Compound  Space group  System  Method  net spin moment [μB/atom]
FrCsMnF5  Pmmm  on the lattice of FrRbMnF5  r²SCAN  0.00